Simulation summary

| formula | space group | system | functional | remark | result |
|---|---|---|---|---|---|
| BaGa | R-3m, no. 166 | neutral oxygen interstitial defect, 28-atom cell, Ba-rich | DFT (LDA) | doubtful: it includes the strain energy of another functional's geometry | energy of formation -3.8 eV |
| Y3Sb2S | P-3m1, no. 164 | substitutional tin impurity at the antimony site, 1 in 8 | DFT (LDA) | - | near-Fermi-level density of states (DOS, window half-width ≈ 0.4 eV) 0.295 states/eV per atom |
| Cs2Li2HfSe4 | C222, no. 21 | neutral hafnium self-interstitial, 36-atom cell, from the pure elements | BLYP | doubtful: it includes the strain energy of another functional's geometry | energy of formation 2.5 eV |
| Ti3Ru8Al5 | I4mm, no. 107 | - | SCAN+rVV10 | - | near-Fermi-level density of states (DOS, window half-width ≈ 0.4 eV) 0.643 states/eV per atom |
| Ti4WCo3 | P4/mmm, no. 123 | - | DFT (r2SCAN) | - | near-Fermi-level density of states (DOS, window half-width ≈ 0.2 eV) 0.902 states/eV per atom |
| WSnS3Se | Imm2, no. 44 | (110) facet, 15.3 Å film | mBEEF | doubtful: it includes the strain energy of another functional's geometry | surface energy γ 0.2 J m-2 |
| ilmenite NiTiO3 | R-3 | Pb substituting for Ti, 1 in 8 | DFT (r2SCAN) | not the ground state | net spin magnetisation per cell 16 μB; highest spin moment of any atom 1.658 μB |
| Mg3ZnAl | C2/m, no. 12 | (110) facet, 12.5 Å film | r²SCAN+D3(BJ) | - | near-Fermi-level density of states (DOS, window half-width ≈ 0.2 eV) 0.381 states/eV per atom |